Q: What does PBEsol give for a neutral Ba vacancy (9-fold site) in Ba3Ti2S7 in I4/mmm (24-atom cell)?
A: The electronic density of states near the Fermi level (within about 0.4 eV) is 0.444 states/eV per atom.

Task: estimate the r2SCAN result for the neutral v<sub>Ti</sub> defect in Hf<sub>3</sub>Ti<sub>3</sub>Ge<sub>2</sub>Si in P31m (cell size N<sub>atoms</sub> = 27).
Answer: electronic density of states near the Fermi level (within about 0.4 eV) 0.714 states/eV per atom

Task: estimate the optB88-vdW result for the Ta<sub>Pt</sub> defect in PtTe in R-3m (1 in every 14 substituted).
Answer: electronic density of states near the Fermi level (within about 0.4 eV) 0.469 states/eV per atom

Q: What does r2SCAN give for Ti<sub>3</sub>CoAl<sub>8</sub> in P2/m?
A: The electronic density of states near the Fermi level (within about 0.4 eV) is 0.451 states/eV per atom.

Task: estimate the rev-vdW-DF2 result for the neutral v<sub>Sr</sub> defect (15-fold site) in Sr<sub>3</sub>Zn<sub>3</sub>Al in P-1 (cell size N<sub>atoms</sub> = 28).
Answer: electronic density of states near the Fermi level (within about 0.4 eV) 0.693 states/eV per atom

Task: estimate the optB88-vdW result for the Ge<sub>Tl</sub> defect (8-fold site) in Pd<sub>3</sub>Tl<sub>2</sub>S<sub>2</sub> in R-3m (1 in every 8 substituted).
Answer: electronic density of states near the Fermi level (within about 0.4 eV) 0.531 states/eV per atom

Task: estimate the HSE06 result for MgPt<sub>8</sub> in I4/mmm.
Answer: electronic density of states near the Fermi level (within about 0.4 eV) 0.727 states/eV per atom

Task: estimate the EV93 result for the neutral v<sub>Ge</sub> defect (site 1 of 3) in Ti<sub>3</sub>Nb<sub>3</sub>Ge<sub>4</sub> in Amm2 (cell size N<sub>atoms</sub> = 40).
Answer: electronic density of states near the Fermi level (within about 0.4 eV) 0.535 states/eV per atom

Task: estimate the r2SCAN result for the Ta<sub>Sc</sub> defect (next to 3 Al, 4 Cu, 1 Ir and 6 Sc) in Sc<sub>4</sub>IrCu<sub>2</sub>Al in R-3m (1 in every 16 substituted).
Answer: electronic density of states near the Fermi level (within about 0.4 eV) 0.564 states/eV per atom

Task: estimate the r²SCAN+SOC result for Ta substituting for Ge in A15 Mo3Ge in Pm-3n (1 in 8).
Answer: electronic density of states near the Fermi level (within about 0.4 eV) 0.522 states/eV per atom

Q: What does HSE12s give for Ba3YHf2O9 in P-3m1 (remark: doubtful: a missing or small moment may come from starting with too little spin, or none)?
A: The electronic density of states near the Fermi level (within about 0.4 eV) is 0.521 states/eV per atom.

Q: What does HSE06 give for MgSc<sub>2</sub>ZrO in P4/mmm?
A: The electronic density of states near the Fermi level (within about 0.4 eV) is 0.501 states/eV per atom.